- ordered GaSbSe1.5Te1.5 (Cm): PBE+D3(BJ) average distance from the Ga site to its 6 nearest neighbors 2.740 Å
- yttrium scandium gallium nitride (YSc4GaN6) (Cm): r2SCAN meta-GGA average distance from the Ga site to its 6 nearest neighbors 2.281 Å
- ordered CuGa0.5Al0.5O2 (C2/m): GGA-PBE average distance from the Ga site to its 6 nearest neighbors 2.008 Å
- ordered Y3Sc0.5Ga0.5N4 (C2/m): GGA-PBEsol average distance from the Ga site to its 6 nearest neighbors 2.303 Å
- BaCuGaH6 (F-43m), on the lattice of BaCuAlH6: GGA-PBEsol (remark: doubtful) average distance from the Ga site to its 6 nearest neighbors 1.900 Å
- ordered Sc0.6Ga0.4N (C2/m): GGA-PBE average distance from the Ga site to its 6 nearest neighbors 2.195 Å
- ordered Ga0.5In0.5N (C2/m): GGA-PBEsol average distance from the Ga site to its 6 nearest neighbors 2.220 Å
- ordered Sc0.5Ga0.5N (P2/m): GGA-PBEsol average distance from the Ga site to its 6 nearest neighbors 2.166 Å